DFT results

Task: estimate the GGA-PBEsol result for Sn2NiAg5 (space group Pm, #6) ((100) plane strained biaxially by +0.5%).
Answer: longest Sn bond length in the first coordination shell 3.103 angstrom and out-of-plane strain normal to (100) -0.649 %

Task: estimate the PBE+D3(BJ) result for SnSSe (space group P21/m) (+1.6% biaxial strain in the (100) plane).
Answer: longest Sn bond length in the first coordination shell 2.735 angstrom and out-of-plane strain normal to (100) -1.894 %

Task: estimate the GGA-PBE result for ordered Sn0.5Ge0.5 (space group Pmma, #51).
Answer: longest Sn bond length in the first coordination shell 2.825 angstrom

Task: estimate the r²SCAN result for SnSi2Ge3 (space group Imm2) (-1% uniaxial strain along [001]).
Answer: longest Sn bond length in the first coordination shell 2.640 angstrom and average lateral strain 0.276 %

Task: estimate the GGA-PBE result for SnZnCdO4 (space group Pmma, #51) ((001) plane strained biaxially by +1.6%).
Answer: longest Sn bond length in the first coordination shell 2.194 angstrom and out-of-plane strain normal to (001) -1.794 %

Q: What does GGA-PBEsol give for HfSnSiO6 (space group P2, #3) (at 4.5 GPa)?
A: The longest Sn bond length in the first coordination shell is 1.915 angstrom and the relative change in volume ΔV/V0 is -6.629 %.

Task: estimate the r²SCAN result for SnSi2GeO8 (space group P1, #1).
Answer: longest Sn bond length in the first coordination shell 1.954 angstrom

Task: estimate the GGA-PBEsol result for monoclinic Sn5Cu6 ((001) plane strained biaxially by +1%).
Answer: longest Sn bond length in the first coordination shell 2.838 angstrom and out-of-plane strain normal to (001) -0.871 %

Task: estimate the GGA-PBE result for ordered Sn0.125Si0.375Ge0.5 (space group Pmm2, #25) ((001) plane strained biaxially by +2%).
Answer: longest Sn bond length in the first coordination shell 2.665 angstrom and out-of-plane strain normal to (001) -1.515 %

Task: estimate the PBE+D3(BJ) result for SnZnO2 (space group Pmm2, #25) (at 6 GPa).
Answer: longest Sn bond length in the first coordination shell 2.251 angstrom and relative change in volume ΔV/V0 -14.59 %

Q: What does GGA-PBE give for ordered Sn0.125Si0.875C (space group Pm, #6) ((001) plane strained biaxially by -0.75%)?
A: The longest Sn bond length in the first coordination shell is 2.132 angstrom and the out-of-plane strain normal to (001) is 0.175 %.

Task: estimate the PBE+D3(BJ) result for CdSbSnI (space group Pmmn, #59).
Answer: longest Sn bond length in the first coordination shell 3.470 angstrom

Task: estimate the GGA-PBEsol result for ordered Sn0.75Ge0.25O2 (space group C2/m, #12) (uniaxial [010] strain of -2.4%).
Answer: longest Sn bond length in the first coordination shell 2.090 angstrom and average lateral strain 0.901 %

Q: What does rev-vdW-DF2 give for Sn6S5Se (space group Amm2, #38) ((001) plane strained biaxially by -2%)?
A: The longest Sn bond length in the first coordination shell is 2.937 angstrom and the out-of-plane strain normal to (001) is 1.023 %.

Q: What does GGA-PBE give for Si3Ge2Sn (space group Imm2, #44) ((001) plane strained biaxially by -0.5%)?
A: The longest Sn bond length in the first coordination shell is 2.611 angstrom and the out-of-plane strain normal to (001) is 0.377 %.

Task: estimate the GGA-PBE result for SnSi2O6 (space group C222, #21).
Answer: longest Sn bond length in the first coordination shell 1.944 angstrom

Task: estimate the r²SCAN result for Sn2In2AuSb (space group R3m, #160) ((0001) plane strained biaxially by +2.4%) (remark: doubtful).
Answer: longest Sn bond length in the first coordination shell 3.342 angstrom

Task: estimate the GGA-PBEsol result for Sn2Cu3Co3 (space group Amm2, #38) ((001) plane strained biaxially by -4.5%).
Answer: longest Sn bond length in the first coordination shell 2.801 angstrom and out-of-plane strain normal to (001) 6.250 %

Task: estimate the r²SCAN result for Sn4S5Se2Te (space group Cm, #8) ((001) plane strained biaxially by +1.5%).
Answer: longest Sn bond length in the first coordination shell 2.898 angstrom and out-of-plane strain normal to (001) -0.695 %

Task: estimate the GGA-PBEsol result for ZnB4Sn (space group Pmmm) (at 8 GPa).
Answer: longest Sn bond length in the first coordination shell 2.562 angstrom and relative change in volume ΔV/V0 -5.249 %

Task: estimate the r²SCAN result for PbSnTe2 (space group Pmma) (+1% biaxial strain in the (001) plane).
Answer: longest Sn bond length in the first coordination shell 3.242 angstrom and out-of-plane strain normal to (001) -1.104 %

Task: estimate the GGA-PBE result for SnPbAu4P4 (space group Amm2, #38).
Answer: longest Sn bond length in the first coordination shell 3.320 angstrom

Task: estimate the GGA-PBE result for SnSi3CGe3 (space group Cm, #8) (uniaxial [010] strain of +0.75%).
Answer: longest Sn bond length in the first coordination shell 2.262 angstrom and average lateral strain -0.147 %

Task: estimate the GGA-PBEsol result for SnGe2Si3N8 (space group Pm, #6) (uniaxial [100] strain of -1%).
Answer: longest Sn bond length in the first coordination shell 2.034 angstrom and average lateral strain 0.276 %